CsCuTe (P6₃/mmc, No. 194)
functional: HSE06 hybrid DFT
theoretical minimum direct band gap: 1.498 eV

AuCu2In (P4/mmm)
functional: DFT (PBEsol)
remark: doubtful
⟨vF⟩: 11.14 10⁵ m/s

Al₂Bi₃In (Imm2, No. 44)
functional: DFT (PBEsol)
formation energy: 0.09 eV per atom

Cd2PbO4 (C2/m)
functional: PBEsol+U
remark: doubtful: the gap is so narrow that the bands may be inverted
CBM effective mass: 0.89 m_e
observed: Cd2PbO4 (amorphous): electron mass 0.3 m_e

AlAs₃GaIn₂P (Cm, No. 8)
functional: r2SCAN meta-GGA
atomic volume: 24.8 Å^3/atom

ZrCuGe2 (P4/nmm)
functional: mBEEF
D(E) averaged from about 0.2 eV below to about 0.2 eV above EF: 0.395 states/eV per atom

Ge₄PbS₂SnTe₄ (Cm, No. 8)
functional: PET-OMAD-S (machine-learned potential)
remark: without LO-TO splitting
highest-frequency Γ mode without LO–TO splitting: 195 cm-1

GaIrLiTa (F4̄3m, No. 216)
functional: r2SCAN meta-GGA
formation energy: -0.68 eV per atom

GeO₄Pt (Cmmm, No. 65)
functional: mBEEF
atomic volume: 10.1 Å^3/atom

HNa₃O₄Se (P4̄3m, No. 215)
functional: r2SCAN+D4
formation energy: -1.23 eV per atom

As₄Ba₃Mg₂ (C2/m, No. 12)
functional: DFT (PBEsol)
atomic volume: 28.7 Å^3/atom

Ag₂PdS₂ (Cmc2₁, No. 36)
functional: r2SCAN+rVV10
theoretical minimum direct band gap: 0.566 eV

AuCu₃I₄ (P4̄3m, No. 215)
functional: N12
CBM effective mass: 0.14 m_e

Pb₃S₄Sr (R3̄m, No. 166), ε_[11̄00] = -0.5%, uniaxial
functional: r2SCAN meta-GGA
remark: doubtful
mean clamped-ion dielectric constant: 9.133
zero-frequency electronic refractive index (directional average): 3.022

1T-PdSe₂, [0001]–[11̄00] shear strain: +2.25%
functional: DFT-LDA
softest optical mode frequency at q = 0 (negative if unstable): 118.8 cm-1

GaHfLiPt (F4̄3m, No. 216)
functional: PET-OMAD-S (machine-learned potential)
remark: without LO-TO splitting
highest-frequency Γ mode without LO–TO splitting: 386 cm-1

Ca2Cu4Se3S (Cm)
functional: r2SCAN-L
remark: doubtful: it includes the strain energy of another functional's geometry
enthalpy of mixing ΔH_mix from the P3̄m1 end members CaCu₂S₂ and CaCu₂Se₂: 4.911 meV per atom

CaPdSn (P4/nmm, No. 129)
functional: HISS
softest optical mode frequency at q = 0 (negative if unstable): 38.29 cm-1

Co₈LuYb₃ (P4̄m2, No. 115)
functional: DFT (PBEsol)
remark: doubtful
net magnetization: 0.84 Bohr magnetons per atom

CaPdTe (P-6m2)
functional: r2SCAN meta-GGA
atomic volume: 24.5 Å^3/atom

Cd₂SeTe (Pmc2₁, No. 26)
functional: HLE17
theoretical minimum direct band gap: 1.412 eV

NbWSi (Pnma)
functional: r2SCAN meta-GGA
remark: without LO-TO splitting
highest-frequency Γ mode without LO–TO splitting: 454 cm-1

Ca2ZrTiO6 (C2/m)
functional: r2SCAN meta-GGA
remark: doubtful: two programs disagree under PBEsol
directionally averaged hole effective mass (harmonic mean): 2.127 m_e

AuPt (R3̄m, No. 166)
functional: PBEsol+SOC
D(E) averaged from about 0.2 eV below to about 0.2 eV above EF: 0.580 states/eV per atom